Calculated properties

When a (10-10) slab of η-Zn2Mg [P6_3/mmc] (d_slab = 13.4 Å) is calculated with DFT-LDA (remark: doubtful: it includes the strain energy of another functional's geometry), the surface formation energy is 1.34 J/m2.